Calculations on an adsorbed W monomer on Cu(110) stretched biaxially by 1.5% with transition-state theory on PBEsol with r2SCAN+rVV10's prefactor (remark: not checked against measurements; the adatom is metastable, as it's lower once it enters or rearranges the surface; functionals disagree on its spin) yield a hopping rate per path in the second easiest direction at 25 °C of 2.3e-24 s⁻¹, a hopping rate per path in the second easiest direction at 100 °C of 4.1e-17 s⁻¹, a hopping rate per path in the second easiest direction at 250 °C of 7.7e-09 s⁻¹ and a hopping rate per path in the second easiest direction at 400 °C of 0.00029 s⁻¹.

Calculations on a Zn atom (bonded to 4 O at 1.87 to 2.09 Å) in a-InGaZnO (In:Ga:Zn = 1:4:1) (defect-free, quenched sample 5) with HSE06 on r2SCAN geometries (remark: such values missed their lab check; a learned potential made the glass) yield a ⁶⁷Zn C_Q of 26.4 MHz.

Calculations on an O atom (bonded to 3 In at 2.10 to 2.13 Å) in amorphous In-Zn oxide (In:Zn = 1:2) (defect-free, quenched sample 3) with HSE06 on r2SCAN geometries (remark: such values missed their lab check; a learned potential made the glass) yield a ¹⁷O NMR quadrupolar coupling parameter C_Q of -5.89 MHz.

With ωB97M(2)//PBE0-D3(BJ), we obtain for gaseous NiCp(NO) an energy of the triplet relative to the broken-symmetry singlet of 145.4 kJ/mol.